Calculated properties

According to HSE, a substitutional germanium impurity at the gallium site in zinc-blende GaSb (charge +1) has a Ge–Sb distance to the 4 nearest Sb neighbors of 2.66 Å and a radial force constant kr between Ge and each of its 4 nearest Sb neighbours of 5.7 eV/Å².